First-principles data

Within r2SCAN+rVV10, CrTi2Se6 (C2/m) is found to have a plasma frequency of 2.40 eV, an rms Fermi velocity ⟨v_F²⟩^(1/2) of 4.61 ×10⁵ m/s, a resistivity–mean free path product (ρλ) of 42.6 ×10⁻¹⁶ Ω m², a lowest plasma frequency ω_p of 1.28 eV, an ω_p,max of 3.25 eV and a resistivity–mean free path product along the best axis of 23.8 ×10⁻¹⁶ Ω m².
CuAu3ZnGa (P21/m, #11) was studied in r2SCAN, where its (ρλ)_max (worst transport axis) equals 14.0 ×10⁻¹⁶ Ω m².
SrCdGa4O8 (Imm2) was studied in r2SCAN shifted to the HSE06 gap, where its n (E ∥ a, λ = 589 nm) equals 1.84, its refractive index n_b at 589 nm equals 1.87 and its index of refraction along c at a wavelength of 589 nm equals 1.86.
C4H12AlN (P21/c) was studied in r2SCAN+rVV10, where its bandgap pressure coefficient α_P equals -67.1 meV/GPa, its computed V(dE_g/dV) equals 0.56 eV, its computed volume deformation potential of the minimum direct band gap equals 0.51 eV and its inverse volume compressibility equals 8.3 GPa.